DFT results

compound, space group, system, functional, surface energy per unit area [J/m^2]
HgIn2Te2, P21/m, "(001) surface, ending in Te over In", r2SCAN+rVV10, 0.37
Sc4PtAg2In, R-3m, "(01-12) surface, ending in Ag over Sc", r2SCAN meta-GGA, 1.20
sodium iron molybdenum oxide (NaFeMo2O8), C2/c, "(100) surface, top layer O, then MoO and O", r2SCAN+U, 0.58
strontium sulfide (SrS2), I4/mcm, "(100) surface, top layer half a layer of Sr, then S", r2SCAN meta-GGA, 0.63